formula, space group, system, theory, remark, result
CaAg2GeS4, I222, -, MS0, -, formation enthalpy -0.74 eV/atom
LiHfIrGe, F-43m, -, PBEsol, -, minimum optical phonon frequency ω_min at the Γ point (imaginary modes negative) 164.6 cm^-1; direction-averaged optical dielectric constant 16.81; mean long-wavelength refractive index 4.100; optical anisotropy Δn (n_e − n_o) 0.000
PoTe3Se8, C2, -, rVV10, -, atomic volume 29.4 Å^3/atom
lead niobate (PbNb2O6), C2/m, -, MACE-MPA-0 (machine-learned potential), without LO-TO splitting, ω_max(Γ) 795 cm^-1
In4P3Sb, I-42m, -, M06-SX, -, computed E_gap 0.94 eV
MgTiCuPt, F-43m, -, MACE-MPA-0 (machine-learned potential), -, minimum optical phonon frequency ω_min at the Γ point (imaginary modes negative) 84.82 cm^-1
vanadium tetraphosphide (VP4), C2/c, -, PBEsol, -, density of electronic states g(E) within roughly 0.2 eV on either side of the Fermi level 0.447 states/eV per atom
Nb3Mo3SnGe, R3, -, PBEsol, -, density of electronic states g(E) within roughly 0.2 eV on either side of the Fermi level 0.403 states/eV per atom
AuGaTe2, P3m1, -, revTPSS, -, density of electronic states g(E) within roughly 0.2 eV on either side of the Fermi level 0.624 states/eV per atom
ordered ZnSe0.25S0.5Te0.25, Cm, -, LDA, doubtful: it includes the strain energy of another functional's geometry, formation enthalpy -0.58 eV/atom
FrRuF6, R-3m, -, r2SCAN, doubtful, harmonic mean of the directional hole effective masses 8.412 m_0
Tl3Ga3SSe5, Cm, -, r2SCAN+D3(BJ), -, density ρ 6.324 g/cm3; nearest-neighbor distance averaged over all atoms 2.500 Å; cell parameter a 16.82 Å; cell parameter along the b axis 3.875 Å; unit cell dimension c 12.12 Å; β (conventional cell) 123.8 deg
chalcopyrite MgSiN2, I-42d, at 5 GPa, r2SCAN, -, atomic volume 10.3 Å^3/atom
ZrRu2TaN4, P2/m, -, r2SCAN, -, atomic volume 10.4 Å^3/atom
ordered Mg0.5Zn0.5S0.5Se0.25Te0.25, Pm, -, r2SCAN, -, mean nearest-neighbour (NN) distance of zinc for a coordination number of 4 2.450 Å; mean nearest-neighbour (NN) distance of magnesium for a coordination number of 4 2.576 Å
RbKAgSb, Ama2, -, rev-vdW-DF2, -, atomic volume 35.5 Å^3/atom